Simulation summary

With HSE06 on r²SCAN geometries, we obtain for an In atom (bonded to 5 O; 2.79 Å from the defect) at interstitial H (charge -1; as H on metal; nearest metals In at 1.8 Å, In at 2.8 Å, Ga at 3.0 Å, Zn at 3.2 Å and In at 3.3 Å) in low-density a-InGaZnO4 model with ρ = 5.24 g·cm⁻³ (remark: such values missed their lab check, which had only other elements; a learned potential made the glass; usually not the lowest form at this charge; includes a lasting rearrangement of the glass) a quadrupole coupling C_Q of ¹¹⁵In of 238 MHz.